Simulation summary

[r2SCAN] interstitial F at the Σ3 (111)[1-10] symmetric tilt grain boundary in fluorite NiSi2, most stable interstitial site, one solute atom per 0.88 nm² (remark: not checked against measurements): energy change on segregation from an interstitial site in bulk NiSi₂ (negative if energetically favourable) = -1.64 eV
[r2SCAN] H interstitial at the coincidence-site interface between NiSi₂(111) (Si-terminated) and TiN(111) (N-terminated), areal solute density 1/0.88 nm⁻², commensurate 7:12 surface cells, θ = 10.9°, ε(TiN) = -2.8%, -2.8% (remark: not checked against measurements; an idealized interface, with no sites tried inside the TiN): ground-state-site segregation energy from an interstitial site in bulk NiSi₂ (negative if energetically favourable) = -1.77 eV